First-principles data

| compound | space group | system | method | remark | magnetization M [μ_B/atom] |
|---|---|---|---|---|---|
| ZrRu2Si2 | - | (100) thin film, approximately 8 Å thick, indexed in the ordered unit cell, with Ni on the outermost Ru sites | r2SCAN | - | 0.08 |
| orthorhombic H2MnOCl2 | Pnma | (100) surface plane, 8.9 Å slab | HSE06 | - | 0.83 |
| WIrCo2 | - | (010) film, about 9 Å thick ({10-10} on the underlying hexagonal axes), with Ni for the outermost Ir | r2SCAN | - | 0.50 |
| orthorhombic CrSeI | Pmmn | two-dimensional structure, number of layers: 1 | r2SCAN+rVV10+SOC | - | 1.00 |
| tetragonal SrMnPdAs2 | I-4m2 | - | PBEsol | - | 0.67 |
| tetragonal ZrCoGe | P4/nmm | (001) surface plane, 6.4 Å slab | TM | - | 0.31 |
| NaCeSe2 | R-3m | - | r2SCAN | - | 0.25 |
| hexagonal MgMn2Zn3Se6 | P-62m | - | v2-sregTM | - | 0.83 |
| orthorhombic FePd5 | Cmmm | (010) surface plane, 22.9 Å slab | r2SCAN | - | 0.87 |
| FeVO4-IV | - | - | LDA | not the ground state | 0.75 |
| MgMnF4 | C2/c | (001) surface, 5.5 Å film | HISS | - | 0.83 |
| hexagonal VNi6Ge6 | P6/mmm | - | r2SCAN+rVV10 | - | 0.19 |